We ran LAK on r2SCAN geometries on an In atom (neighbours O at 2.03, 2.12, 2.17 and 2.32 Å; nearest metal Zn at 2.96 Å; 1.89 Å from the defect) with the most spin in its sphere at an O vacancy (charge +1; the missing O was bonded to 1 In and 3 Zn; nearest metals In at 1.9 Å, Zn at 2.3 Å, Zn at 2.3 Å, Zn at 2.5 Å and Ga at 3.8 Å) in a-InGaZnO₄ (low density, 5.24 g/cc) (remark: not checked against measurements; a learned potential made the glass; the isotropic part lacks core polarization; this form is never the stable one in HSE06) and found that its isotropic hyperfine parameter a for In-115 is 3029 MHz, its principal hyperfine parameter A_ii of ¹¹⁵In (smallest in magnitude) is 2952 MHz, its ¹¹⁵In hyperfine interaction along the principal axis of second-strongest coupling is 2959 MHz and its ¹¹⁵In hyperfine interaction along the principal axis of strongest coupling is 3177 MHz.